Computed values

Formula; Symmetry; Case; Functional; Remark; E_f [eV]
Sc3Ga; Pm-3m, cubic; neutral interstitial O, 32-atom host supercell, Sc-rich regime; GGA-PBEsol; -; -6.47
HfTiGe; P31m, trigonal; neutral Ge vacancy (next to 3 Hf and 6 Ti), vs. pure elements, 27 atoms/cell; SCAN+rVV10; doubtful: it includes the strain energy of another functional's geometry; 3.93
Sr2Pd3Ge; R-3m, rhombohedral; neutral Sr vacancy, vs. pure elements, 24 atoms/cell; r2SCAN+SOC; doubtful: it includes the strain energy of another functional's geometry; 0.77
La2PbSnO6; R3, rhombohedral; neutral La vacancy (site 2 of 2), vs. pure elements, 40 atoms/cell; mBEEF; doubtful: it includes the strain energy of another functional's geometry; 9.99
Y8Ni; P-62m, hexagonal; neutral Y self-interstitial, 27-atom host supercell, Ni-rich regime; GGA-PBEsol; -; 1.98
La2Ni3IrGe4; P4mm, tetragonal; neutral antisite Ge on the Ni sublattice (5-fold site), vs. pure elements, 30 atoms/cell; HSE; doubtful: it includes the strain energy of another functional's geometry; 0.31
SrPt4Ge2; P4_2/mnm, tetragonal; neutral Ge vacancy, vs. pure elements, 28 atoms/cell; TM; doubtful: it includes the strain energy of another functional's geometry; 2.12
PdGeTe; P213; neutral Te-on-Ge antisite, 24-atom cell, from the pure elements; OFR2; doubtful: it includes the strain energy of another functional's geometry; -0.02
CdZnSSe; P3m1, trigonal; neutral Se vacancy (site 1 of 4), vs. pure elements, 48 atoms/cell; HSE; -; 2.42
La2Pd3AuAs4; P-4m2, tetragonal; neutral As vacancy (site 3 of 3), vs. pure elements, 30 atoms/cell; GGA-PBEsol; -; 1.98
V4AuAlC2; P-6m2, hexagonal; neutral antisite Au on the Al sublattice, vs. pure elements, 32 atoms/cell; r²SCAN; -; 0.42
TiV2; Fd-3m, cubic; neutral Ti vacancy, 24-atom host supercell, Ti-rich regime; optB88-vdW; doubtful: it includes the strain energy of another functional's geometry; 3.10
Pd5ZnP; P4/mmm, tetragonal; neutral Pd self-interstitial, vs. pure elements, 28 atoms/cell; r²SCAN; -; 2.18
Ba2Fe2OS2F2; I4/mmm; neutral O vacancy, 36-atom cell, from the pure elements; GGA-PBEsol; -; 3.08
HfZrSSe3; P-3m1, trigonal; neutral S self-interstitial, vs. pure elements, 48 atoms/cell; optB88-vdW; doubtful: it includes the strain energy of another functional's geometry; 1.05
PtAg7; Fm-3m; neutral Pt vacancy, 32-atom cell, Pt-rich; HSE; doubtful: it includes the strain energy of another functional's geometry; 1.49